Computed values

1. am-InGaZnO₄, O atom (bonded to 2 Ga and 2 Zn; 3.02 Å from the defect) at an O vacancy (charge +2; the missing O was bonded to 1 In, 2 Ga and 1 Zn; nearest metals In at 2.3 Å, Zn at 2.3 Å, Ga at 2.4 Å, Ga at 2.7 Å and Ga at 2.9 Å): LAK on r2SCAN geometries (remark: such values missed their lab check; a learned potential made the glass; includes a lasting rearrangement of the glass) ¹⁷O quadrupolar coupling constant C_Q -2.06 MHz